{"formula": "AlTaO4", "sg": "I41/a", "xc": "r2SCAN meta-GGA", "magnetic moment [μB per atom]": 0.00}
{"formula": "FeOCl-type titanium(III) oxychloride", "sg": "Pmmn", "xc": "DFT (PBE)", "magnetic moment [μB per atom]": 0.00}
{"formula": "SrBaCs2Cl6", "sg": "Fm-3m", "xc": "r2SCAN meta-GGA", "magnetic moment [μB per atom]": 0.00}
{"formula": "AlK2RbF6", "sg": "Fm-3m", "xc": "HSE06 hybrid DFT", "magnetic moment [μB per atom]": 0.00}
{"formula": "Ac4C2Br5", "sg": "Immm", "xc": "r2SCAN+rVV10", "magnetic moment [μB per atom]": 0.00}
{"formula": "BiRhMg", "sg": "Pnma", "xc": "r2SCAN meta-GGA", "magnetic moment [μB per atom]": 0.00}
{"formula": "MnScSb", "sg": "P4/nmm", "xc": "r2SCAN meta-GGA", "magnetic moment [μB per atom]": 1.07}
{"formula": "TiLi3NaSe4", "sg": "P-43m", "xc": "HSEsol", "magnetic moment [μB per atom]": 0.00}
{"formula": "Li2SrCu2P2", "sg": "P63/mmc", "xc": "HSE06 hybrid DFT", "magnetic moment [μB per atom]": 0.00}
{"formula": "Ca2CrOsO6", "sg": "R3", "xc": "r2SCAN meta-GGA", "magnetic moment [μB per atom]": 0.00}
{"formula": "Ba2CuO5C", "sg": "I-42m", "xc": "r2SCAN meta-GGA", "magnetic moment [μB per atom]": 0.00}
{"formula": "rubidium monoxide", "sg": "P63/mmc", "xc": "r2SCAN meta-GGA", "magnetic moment [μB per atom]": 0.00}
{"formula": "Cr3Si-type Nb3Sb", "xc": "DFT (PBE)", "magnetic moment [μB per atom]": 0.00}
{"formula": "BiScO3", "sg": "R-3", "xc": "r2SCAN meta-GGA", "magnetic moment [μB per atom]": 0.00}
{"formula": "Cd2Au3K", "sg": "P6/mmm", "xc": "r2SCAN meta-GGA", "magnetic moment [μB per atom]": 0.00}
{"formula": "SiOBr2", "sg": "I-4", "xc": "r2SCAN meta-GGA", "magnetic moment [μB per atom]": 0.00}
{"formula": "Al2Mn7O10", "sg": "C2", "xc": "r2SCAN+U", "magnetic moment [μB per atom]": 0.00}
{"formula": "BiCdF6", "sg": "P42/m", "xc": "r2SCAN meta-GGA", "magnetic moment [μB per atom]": 0.00}
{"formula": "BeCoB", "sg": "I4mm", "xc": "r2SCAN meta-GGA", "remark": "the magnetic order is undecided", "magnetic moment [μB per atom]": 0.06}
{"formula": "FeICl2", "sg": "C2", "xc": "DFT (PBE)", "magnetic moment [μB per atom]": 0.00}
{"formula": "Ni3Si2O5(OH)4", "sg": "P31m", "xc": "r2SCAN+rVV10", "remark": "the magnetic order is undecided", "magnetic moment [μB per atom]": 0.33}
{"formula": "BiPbCsBr6", "sg": "Pc", "xc": "r2SCAN+rVV10", "magnetic moment [μB per atom]": 0.00}
{"formula": "Cs2SrVI6", "sg": "P21/c", "xc": "DFT (PBE)", "magnetic moment [μB per atom]": 0.00}
{"formula": "CsGeSbS4", "sg": "P21", "xc": "DFT (PBE)", "magnetic moment [μB per atom]": 0.00}
{"formula": "Ti2HfThO8", "sg": "I-4", "xc": "r2SCAN meta-GGA", "magnetic moment [μB per atom]": 0.00}
{"formula": "Y3Mg3NiSi2", "sg": "P-62m", "xc": "r2SCAN meta-GGA", "magnetic moment [μB per atom]": 0.00}
{"formula": "Bi2In2Na3Sb", "sg": "Cmcm", "xc": "r2SCAN+rVV10", "magnetic moment [μB per atom]": 0.00}
{"formula": "Ga4MnN5", "sg": "I-4", "xc": "DFT (PBE)", "magnetic moment [μB per atom]": 0.40}
{"formula": "HgPb3Br6", "sg": "P-3m1", "xc": "r2SCAN+rVV10", "magnetic moment [μB per atom]": 0.00}
{"formula": "ThCu2Ba2O6", "sg": "I4/mmm", "xc": "r2SCAN meta-GGA", "magnetic moment [μB per atom]": 0.00}
{"formula": "scheelite SrWO4", "sg": "I41/a", "xc": "r2SCAN+U", "magnetic moment [μB per atom]": 0.00}
{"formula": "BePrB", "sg": "P63/mmc", "xc": "DFT (PBE)", "remark": "4f moments left out", "magnetic moment [μB per atom]": 0.00}